Calculated properties

AuPtRh2Mg4 (R-3m), neutral Rh vacancy (V_Rh), 32-atom cell, from the pure elements; PET-OMat-S (machine-learned potential); E_f 0.83 eV